First-principles data

compound; space group; system; theory; remark; result
(10-10) Fe2P-type Pt2Ge surface; No. 189; 11.7 Å thick film; MACE-MPA-0 (machine-learned potential); -; surface energy 1.22 J/m²
(110) CsCl-type RuAl surface; -; 4.2 Å thick film; PET-OMat-S (machine-learned potential); -; surface energy 2.23 J/m²
ordered LiIn0.5Ga0.5O2; No. 164; -; r2SCAN; doubtful: it includes the strain energy of another functional's geometry; formation energy -1.83 eV per atom
(001) AlCu surface; No. 12; 13.0 Å thick film; LDA; doubtful: it includes the strain energy of another functional's geometry; surface energy 1.19 J/m²